Computed values

compound & symmetry & method & largest long-lived d-shell local moment in the paramagnetic state [μ_B] & largest instantaneous d-shell moment m$_{inst}$ [μ_B] \\
\hline
CoCr$_2$Se$_4$ & C2/m & PBEsol+DMFT & 3.090 & 3.355 \\